compound	symmetry	theory	remark	TO(Γ) frequency [cm⁻¹]
T′-Nd2CuO4	I4/mmm	HSE06+D3	the highest polar mode's	536